Compound & Space group & Case & Functional & Remark & Result \\
\hline
barium palladium nickel antimonide Ba$_{2}$PdNiSb$_{2}$ & P$\bar{6}$m2, no. 187 & +2.4% biaxial strain in the (0001) plane & HISS & doubtful: the cells may be in different spin or electronic states, so their differences needn't come from the stated change & density of electronic states g(E) within roughly 0.2 eV on either side of the Fermi level 0.338 states/eV per atom; spin polarization near the Fermi level -54.08 %; max. atomic spin moment m$_{s}$ 0.985 μ_B; total energy per atom referenced to zero strain -4.053 meV atom⁻¹; average in-plane normal stress (+ tensile, − compressive) 1.647 GPa \\
Hg$_{2}$S$_{5}$Se$_{2}$Zn$_{5}$ & R3m, no. 160 & -0.8% biaxial strain in the (0001) plane & r2SCAN & - & electron band mass 0.13 mₑ \\
molybdenum gallium carbide Mo$_{3}$GaC$_{2}$ & P6$_{3}$/mmc, no. 194 & on the lattice of Nb3GaC2 & HSE06 & - & computed bandgap 0.0 eV \\
cadmium mercury sulfide Cd$_{2}$Hg$_{5}$S$_{7}$ & R3m, no. 160 & - & Stillinger-Weber (force field) & - & lowest ω$_{opt}$(Γ) (< 0 if imaginary) 26.35 cm⁻¹ \\
platinum nickel germanide Pt$_{3}$NiGe$_{4}$ & Pm, no. 6 & - & PET-OMat-S (machine-learned potential) & - & B$_{0}$ 136 GPa \\
In3Ga2As2Sb3 & C2 & - & PET-MAD-S 1.6 (machine-learned potential) & - & average volume per atom 30 Å3/atom \\
SrCa$_{7}$Ni$_{4}$ intermetallic & P1, no. 1 & +4.5% biaxial strain in the (100) plane, other dimensions held & r2SCAN & - & mean nearest-neighbour distance 2.714 Å; distance from nickel to the closest atom in its first coordination shell 2.300 Å; maximum distance from Ni to its first-shell neighbors 2.328 Å \\
PtSeS & Pm & Pm order with 46% unlike pairs & LDA & doubtful: it includes the strain energy of another functional's geometry & total energy with respect to the P2/m configuration with 67% unlike-atom pairs 9.662 meV atom⁻¹ \\